Computed values

At the RPBE//rev-vdW-DF2 level, TaF5 adsorbed on aluminum-terminated Al3Ta(110) after deposition of 17.2 at./nm² of aluminum (slab cell with a surface area of 1.4 nm²) (remark: the same calculation in rev-vdW-DF2 missed its lab check on clean surfaces) shows a ΔE_ads (negative for stable adsorption) of 0.11 eV and a weakening of adsorption relative to the clean surface (positive if weaker) of 0.99 eV.

According to r2SCAN+rVV10, AlEt3 adsorbed on bare GaAs(110) (molecular adsorption, coverage 0.74 nm⁻²) (remark: this method missed its lab check; partly dissociated, with a bond stretched by over 18%; counts from the monomer, though the vapour can be largely dimers) has a binding energy to the surface (negative if bound) of -1.60 eV.

At the optB88-vdW//rev-vdW-DF2 level, (CH3)3CNH2 adsorbed on Mo(110) precovered with 2.7 CH2CHCH2 per nm² (1.12 nm² cell) (remark: the same calculation in rev-vdW-DF2 missed its lab check on clean surfaces) shows a ΔE_ads (negative for stable adsorption) of -1.05 eV and a weakening of adsorption relative to the clean surface (positive if weaker) of 0.35 eV.

According to HSE06-D3//r2SCAN+rVV10, SiMe3Cl adsorbed on hydroxylated α-Al2O3(1-102), with 4.1 terminal OH and 4.1 bridging OH per nm² (molecular adsorption, coverage 0.82 nm⁻²) (remark: not checked against measurements; at best metastable, as a reacted form is lower in r2SCAN+rVV10) has a binding energy to the surface (negative if bound) of -0.65 eV.

At the r2SCAN+rVV10//rev-vdW-DF2 level, adsorbed CH3CH(CH3)NCHCHNC(CH2)CH3 on Al-terminated NiAl(100) (remark: the same calculation in rev-vdW-DF2 missed its lab check) shows a ΔE_ads (negative for stable adsorption) of -5.39 eV and a formation energy w.r.t. CH4(g) + NH3(g) + H2(g) of 5.48 eV.

According to rev-vdW-DF2, Ru(dmpd)2 adsorbed on Ru(0001) precovered with 0.6 dmpd per nm² (1.59 nm² cell, dmpd: 2,4-dimethylpentadienyl) (remark: this method missed its lab check on clean surfaces) has a ΔE_ads (negative for stable adsorption) of -1.23 eV and a weakening of adsorption relative to the clean surface (positive if weaker) of 0.22 eV.

According to rev-vdW-DF2, (CH3)3CNH2 adsorbed on Rh(111) precovered with 2.5 Me-amd per nm² (1.57 nm² cell, Me-amd: N,N'-dimethylacetamidinate) (remark: this method missed its lab check on clean surfaces) has a ΔE_ads (negative for stable adsorption) of -1.07 eV.

At the HSE06-D3//r2SCAN+rVV10 level, SiMe4 adsorbed on hydroxylated monoclinic HfO2(001), with 7.6 bridging OH per nm² (molecular adsorption, coverage 0.95 nm⁻²) (remark: not checked against measurements) shows a binding energy to the surface (negative if bound) of -0.64 eV.

According to ωB97M-V//r2SCAN+rVV10, GaEt3 adsorbed on Si(110), with one H on each top Si atom (molecular adsorption, coverage 0.80 nm⁻²) (remark: not checked against measurements) has a binding energy to the surface (negative if bound) of -0.68 eV.

According to rev-vdW-DF2, ZnEt2 adsorbed on bare tetragonal W2N(001), of the β-Mo2N type (coverage 0.68 per nm², intact) (remark: the same calculation in r2SCAN+rVV10 missed its lab check; the surface is metastable, as it has a lower form; at best metastable, as a reacted form is lower in r2SCAN+rVV10) has a binding energy to the surface (negative if bound) of -2.09 eV.

According to RPBE//rev-vdW-DF2, WCl5_ad on the Si termination of tetragonal WSi2(112) already bearing W adatoms at an areal density of 18.5 nm⁻² (slab cell with a surface area of 1.24 nm²) (remark: the same calculation in rev-vdW-DF2 missed its lab check on clean surfaces; an adsorbed state may be short-lived; it may split as it lands; the layer is metastable) has a ΔE_ads (negative for stable adsorption) of -6.03 eV and a weakening of adsorption relative to the clean surface (positive if weaker) of -4.71 eV.

According to vdW-DF2, ZnEt2 adsorbed on bare WC(0001), ending in W (coverage 1.14 per nm², intact) (remark: the same calculation in r2SCAN+rVV10 missed its lab check; at best metastable, as a reacted form is lower in r2SCAN+rVV10) has a binding energy to the surface (negative if bound) of -0.91 eV.